DFT results

compound; symmetry; theory; result
Ga7Te10; R32, no. 155; r2SCAN+rVV10; "slope of Eg versus pressure -19.0 meV/GPa; calculated band-gap deformation potential dE_g/d ln V 0.48 eV; calculated direct-gap volume deformation potential aV 0.43 eV; bulk modulus B 25.1 GPa"
MnPd2O6; P-31m, no. 162; r2SCAN+rVV10; "slope of Eg versus pressure -36.4 meV/GPa; calculated band-gap deformation potential dE_g/d ln V 1.66 eV; calculated direct-gap volume deformation potential aV 1.48 eV; d ln M/d ln V 0.06; bulk modulus B 45.7 GPa"
SrNF; C2/m, no. 12; DFT-r2SCAN; "slope of Eg versus pressure -10.8 meV/GPa; calculated band-gap deformation potential dE_g/d ln V 0.75 eV; calculated direct-gap volume deformation potential aV 0.01 eV; d ln M/d ln V 0.51; bulk modulus B 69.2 GPa"
iron trialuminide; P4_2/mnm, no. 136; DFT-r2SCAN; "slope of Eg versus pressure -20.6 meV/GPa; calculated band-gap deformation potential dE_g/d ln V 2.44 eV; calculated direct-gap volume deformation potential aV 0.75 eV; bulk modulus B 119 GPa"